* Rb4AuBr3 (Cmmm): HLE16 calculated largest energy gap near the Fermi level 4.325 eV, calculated highest occupied to lowest unoccupied eigenvalue gap 4.325 eV
* TeSe2 (C2/m), sheet, 2 layers: evGW0@r²SCAN calculated bandgap energy 1.8 eV
* ilmenite nickel titanate (R-3), substitutional scandium impurity at the nickel site, 25% Sc-doped: r²SCAN+rVV10 (remark: not the ground state) calculated largest energy gap near the Fermi level 1.952 eV, calculated highest occupied to lowest unoccupied eigenvalue gap 0.000 eV
* Zr3Sc3Sn2 (Fmmm): HSE06 (remark: doubtful: it includes the strain energy of another functional's geometry) E_form -0.4 eV atom⁻¹
* NbTiZr4N6 (P3m1), neutral nitrogen vacancy (site 6 of 6), 48-site supercell: r²SCAN mean radial displacement of the defect's first coordination shell (positive outward) 0.035 Å, maximum host-atom displacement Δr_max 0.125 Å
* Ag3CaSr (Cmcm), substitutional cadmium impurity at the calcium site, 1 out of 6: PBEsol electronic DOS in a window of about ±0.4 eV centered on the Fermi energy 0.438 states/eV per atom
* Bi2SO6 (C2/c), (001) surface, 3.9 Å film: HSE06 E_vac − E_CBM 2.1 eV
* SrPdZnGa (R3m), Hf substituting for Sr, 1 in 8: vdW-DF-cx (remark: doubtful: it includes the strain energy of another functional's geometry) substitution energy 1.6 eV
* Cd5Pb3S2Se2Te4 (Fmmm): PBEsol (remark: doubtful: the cell and its end members may not have kept one structure) Pb4SSeTe2–Cd4SSeTe2 mixing energy (Pmmm endmembers as reference) 37.19 meV atom⁻¹
* In2AgNi2 (P-3m1), (11-20) facet, 8.6 Å thick film: PET-OMat-S (machine-learned potential) surface formation energy 0.9 J/m2
* AgSn2 (I4/mmm): BEEF-vdW electronic DOS in a window of about ±0.4 eV centered on the Fermi energy 0.401 states/eV per atom
* Cs2RuF2I4 (I4/mmm): PBEsol maximum local spin moment 1.525 Bohr magnetons
* Ba3YNb2O9 (P-3m1), neutral Y interstitial, 30-atom cell: PBEsol maximum host-atom displacement Δr_max 1.117 Å
* Al5Ga2InN8 (P-4m2), neutral gallium vacancy, 32-site supercell: PBEsol calculated largest energy gap near the Fermi level 1.672 eV, calculated highest occupied to lowest unoccupied eigenvalue gap 0.202 eV
* TiAlCuS4 (Imma), neutral native titanium interstitial, 28-site supercell, all Δμ = 0 relative to the elemental phases: LDA (remark: doubtful: it includes the strain energy of another functional's geometry) formation energy -1.3 eV
* GaIn2P3 (Pmm2): HSE06 calculated largest energy gap near the Fermi level 1.659 eV, calculated highest occupied to lowest unoccupied eigenvalue gap 1.659 eV
* Co4N (Pm-3m), Fe substituting for Co (12-fold site), 1 in 32: SevenNet-0 (machine-learned potential) substitution energy -0.5 eV
* ZnHf2C (P6_3/mmc), (10-10) facet, 5.6 Å thick film: HSE06 electronic DOS in a window of about ±0.2 eV centered on the Fermi energy 0.599 states/eV per atom
* NiHf2Si2 (P4/mbm), (100) facet, 9.2 Å thick film: mBEEF vacuum work function 3.8 eV
* Ni5CoFe2 (Cmmm): r²SCAN bulk modulus B 212 GPa
* Pd3AgTe (P21/m), (010) surface, 4.7 Å film: r²SCAN surface formation energy 0.8 J/m2
* Al3V2 (P4/m): r²SCAN a 6.041 Å, unit-cell parameter c 3.905 Å
* MgCu2SiSe4 (Pmn21), Sn substituting for Se (site 1 of 3), 12.5% Sn: r²SCAN a 7.814 Å, cell parameter along the b axis 6.997 Å, unit-cell parameter c 6.644 Å, average distance from the impurity site to the 4 nearest atoms 2.664 Å, volumetric strain based on volume per atom 3.342 %
* inverse Heusler Mn2CoGe (F-43m), Pb substituting for Ge, 1 in 8: PBEsol+DMFT largest persistent d-electron local moment in the paramagnet 2.902 Bohr magnetons, max. instantaneous d moment 3.196 Bohr magnetons
* ordered Ta0.5Nb0.5P (Pc), substitutional silicon impurity at the phosphorus site (next to 1 Nb and 5 Ta), 1 out of 16: SevenNet-0 (machine-learned potential) substitution energy 0.9 eV
* ordered Si0.5Ge0.5 (C2), neutral germanium vacancy (site 2 of 3), germanium-rich, 30 atoms/cell: PBEsol formation energy 3.0 eV
* In2ScSe4 (R-3m): HSE06+D3(BJ) (remark: doubtful: it includes the strain energy of another functional's geometry) E_form -1.0 eV atom⁻¹
* KICl2 (P63/mmc), (11-20) surface, 12.5 Å film: PBEsol surface formation energy 0.1 J/m2
* Pt9Mg2Sb (P4/mmm), neutral magnesium vacancy, 24-site supercell: r²SCAN electronic DOS in a window of about ±0.4 eV centered on the Fermi energy 0.659 states/eV per atom
* Ga3NP2 (R3): HSE06 calculated largest energy gap near the Fermi level 0.351 eV, calculated highest occupied to lowest unoccupied eigenvalue gap 0.351 eV
* MnV3 (Pm-3n), neutral vanadium vacancy, 32-site supercell: r²SCAN mean radial displacement of the defect's first coordination shell (positive outward) -0.024 Å, maximum host-atom displacement Δr_max 0.374 Å
* Al8Mo2TaTi (Imm2): mBEEF electronic DOS in a window of about ±0.4 eV centered on the Fermi energy 0.579 states/eV per atom